r²SCAN+rVV10 predicts that RbLaSiC4N8 (space group I-4) has an E_form of -0.64 eV atom⁻¹.

vdW-DF3-opt2 gives Sn2O3 (space group R-3) an E_form of -1.62 eV atom⁻¹.

HSE06+D3 gives BiPbO2I (space group I4mm) an E_form of -1.11 eV atom⁻¹.

r²SCAN+U gives FeGa2O4 (space group Imma) an E_form of -1.98 eV atom⁻¹.

r²SCAN+U gives Ni4BaO8 (space group R-3m) an E_form of -1.25 eV atom⁻¹.

DFT-HSE06 gives Cu2TlSe3 (space group Cc) an E_form of -0.25 eV atom⁻¹.

DFT-r2SCAN predicts that Sn6Ba2Li (space group Cmmm) has an E_form of -0.41 eV atom⁻¹.

DFT-HSE06 gives Ag3VO4 (space group C2/c) an E_form of -1.16 eV atom⁻¹.

r²SCAN+rVV10 gives Ir3La (space group R-3m) an E_form of -0.56 eV atom⁻¹.

DFT-r2SCAN gives CuTa2 (space group I4/mmm) an E_form of 0.17 eV atom⁻¹.

DFT-r2SCAN predicts that RhZrP (space group Pnma) has an E_form of -1.40 eV atom⁻¹.

DFT-r2SCAN gives Cu7Ni (space group R-3m) an E_form of 0.01 eV atom⁻¹.

r²SCAN+rVV10 predicts that Zr5Ge2Sb2 (space group Cmcm) has an E_form of -0.93 eV atom⁻¹.

DFT-r2SCAN predicts that PdRuZr4 (space group P4/mcc) has an E_form of -0.42 eV atom⁻¹.

DFT-r2SCAN predicts that NbHfB2 (space group Amm2) has an E_form of -0.82 eV atom⁻¹.

HSEsol gives Mg2TeSe (space group R3m) an E_form of -1.19 eV atom⁻¹.

DFT-r2SCAN gives Ga2Hf3N (space group P4132) an E_form of -0.90 eV atom⁻¹.

r²SCAN+rVV10 predicts that RbTe (space group P63/mmc) has an E_form of -0.97 eV atom⁻¹.

DFT-r2SCAN predicts that Ir3Ba2O8 (space group C2/m) has an E_form of -1.58 eV atom⁻¹.

DFT-r2SCAN gives IrFe4Ta (space group P3m1) an E_form of -0.17 eV atom⁻¹.

r²SCAN+rVV10 predicts that Sn2CaP2 (space group P63/mmc) has an E_form of -0.56 eV atom⁻¹.

r²SCAN+rVV10 predicts that BiGa4Sb3 (space group P-43m) has an E_form of -0.15 eV atom⁻¹.

DFT-r2SCAN gives zinc-blende ZnPo an E_form of -0.32 eV atom⁻¹.

DFT-r2SCAN gives Zr3N (space group P6322) an E_form of -1.04 eV atom⁻¹.

DFT-r2SCAN gives TcCu2Br6 (space group R-3) an E_form of -0.50 eV atom⁻¹.

DFT-r2SCAN gives Ti4CO5 (space group C2/m) an E_form of -2.75 eV atom⁻¹.

DFT-PBEsol gives TaLuC2 (space group R-3m) an E_form of -0.68 eV atom⁻¹.

DFT-r2SCAN gives Dy4CoCu3 (space group Pmm2) an E_form of -0.23 eV atom⁻¹.

DFT-r2SCAN gives Al3AuY3 (space group C2/m) an E_form of -0.64 eV atom⁻¹.

DFT-r2SCAN predicts that 2H delafossite AlCuO2 has an E_form of -2.30 eV atom⁻¹.

DFT-HSE06 gives Ag2InAlSe2S2 (space group C2) an E_form of -0.69 eV atom⁻¹.

DFT-r2SCAN gives CdCa4S5 (space group R3m) an E_form of -1.86 eV atom⁻¹.